DFT results

formula & symmetry & case & theory & result \\
\hline
Sr2PrSbO6 & P21/c, monoclinic & at 600 K & r²SCAN & lattice contribution to the thermal conductivity parallel to a 1.5 W/(m·K); κL,b 1.4 W/(m·K); c-axis lattice thermal conductivity 1.4 W/(m·K) \\
tetragonal CsAgCl2 & - & - & r2SCAN+rVV10 & convex hull distance ΔE_hull 0.0 meV atom⁻¹; atomization energy per atom 3.16 eV/atom; density ρ 4.25 g/cc \\
beta-sodium disulfide & - & - & r²SCAN & highest polar longitudinal optical phonon frequency 280 cm-1 \\
CaCuSF & P4/nmm, tetragonal & negative charge carriers (e⁻) & r2SCAN + SOC & thermopower at 300 K for a doping level of 1e+18 cm⁻³ -373 uV/K; thermopower at 300 K for a doping level of 1e+19 cm⁻³ -186 uV/K; thermopower at 300 K for a doping level of 1e+20 cm⁻³ -57 uV/K \\